Calculated properties

* TaNbMnRu [P4mm]: r2SCAN meta-GGA mean imaginary part of the interband dielectric function from 800 to 2500 nm 41
* YTaIr2Al [I-4m2]: r2SCAN meta-GGA mean imaginary part of the interband dielectric function from 800 to 2500 nm 35
* Ba3Pt3Sn [Cmcm]: r2SCAN meta-GGA mean imaginary part of the interband dielectric function from 800 to 2500 nm 23
* TiCo5 [Cmmm]: r2SCAN meta-GGA mean imaginary part of the interband dielectric function from 800 to 2500 nm 46
* La2HfPt3Ge4 [P-4m2]: r2SCAN meta-GGA mean imaginary part of the interband dielectric function from 800 to 2500 nm 24
* Ag5Al2 [C2/m]: r2SCAN meta-GGA mean imaginary part of the interband dielectric function from 800 to 2500 nm 19
* Ba4Pd3Au [Pmm2]: r2SCAN meta-GGA mean imaginary part of the interband dielectric function from 800 to 2500 nm 16
* Nd3Pt7Sb4 [C2/m]: r2SCAN meta-GGA mean imaginary part of the interband dielectric function from 800 to 2500 nm 27
* FePd6Ag [P4/mmm]: r2SCAN meta-GGA mean imaginary part of the interband dielectric function from 800 to 2500 nm 42
* Tb5Ge3C [P6_3/mcm]: r2SCAN meta-GGA mean imaginary part of the interband dielectric function from 800 to 2500 nm 22
* Ca2IrGa7 [P-4m2]: r2SCAN meta-GGA mean imaginary part of the interband dielectric function from 800 to 2500 nm 28
* Mg2Ag3Au2 [C2/m]: r2SCAN meta-GGA mean imaginary part of the interband dielectric function from 800 to 2500 nm 49
* La3MoC3 [Cmcm]: r2SCAN meta-GGA mean imaginary part of the interband dielectric function from 800 to 2500 nm 13
* SrPd4Ge [C2/m]: r2SCAN meta-GGA mean imaginary part of the interband dielectric function from 800 to 2500 nm 35
* Ba2Sn3 [Cmce]: r2SCAN meta-GGA mean imaginary part of the interband dielectric function from 800 to 2500 nm 22
* Rh6Ga5Si [Immm]: r2SCAN meta-GGA mean imaginary part of the interband dielectric function from 800 to 2500 nm 17
* Sr2AuSi3 [Fmmm]: r2SCAN meta-GGA mean imaginary part of the interband dielectric function from 800 to 2500 nm 15
* CrIr2Zn2 [I4/mmm]: r2SCAN meta-GGA mean imaginary part of the interband dielectric function from 800 to 2500 nm 23
* Co2RuInC [P4/mmm]: r2SCAN meta-GGA mean imaginary part of the interband dielectric function from 800 to 2500 nm 25
* Y4Bi2N [I4/mmm]: r2SCAN+rVV10 mean imaginary part of the interband dielectric function from 800 to 2500 nm 21
* Ca2PdCu4As3 [P-4m2]: r2SCAN meta-GGA mean imaginary part of the interband dielectric function from 800 to 2500 nm 17
* SrCa2Pt9 [R-3m]: r2SCAN meta-GGA mean imaginary part of the interband dielectric function from 800 to 2500 nm 49
* YHfRh [Pnma]: r2SCAN meta-GGA mean imaginary part of the interband dielectric function from 800 to 2500 nm 30
* Rh2GaB2 [I4/mmm]: r2SCAN meta-GGA mean imaginary part of the interband dielectric function from 800 to 2500 nm 23
* Ca2Rh5SiB2 [P4/mbm]: r2SCAN meta-GGA mean imaginary part of the interband dielectric function from 800 to 2500 nm 26
* ScHfNb2C4 [R3m]: r2SCAN meta-GGA mean imaginary part of the interband dielectric function from 800 to 2500 nm 22
* ScHf4P5 [R-3m]: r2SCAN meta-GGA mean imaginary part of the interband dielectric function from 800 to 2500 nm 26
* La2Mg4RhIr [Amm2]: r2SCAN meta-GGA mean imaginary part of the interband dielectric function from 800 to 2500 nm 31
* HfRuRh2B [P4/mmm]: r2SCAN meta-GGA mean imaginary part of the interband dielectric function from 800 to 2500 nm 16
* RhRuO4 [Cmmm]: r2SCAN meta-GGA mean imaginary part of the interband dielectric function from 800 to 2500 nm 24
* Ca2Cu3ZnP4 [P-4m2]: r2SCAN meta-GGA mean imaginary part of the interband dielectric function from 800 to 2500 nm 6.1
* Pd6Au5Sb [Immm]: r2SCAN meta-GGA mean imaginary part of the interband dielectric function from 800 to 2500 nm 39